Formula, Symmetry, Theory, Result
Ba₃Ta₆Si₄O₂₆, P6̄2m, HSE06, net magnetic moment 0.00 μB per atom
Ni₂Se₃(0001) slab, P3̄1c, r2SCAN+rVV10, work function 4.93 eV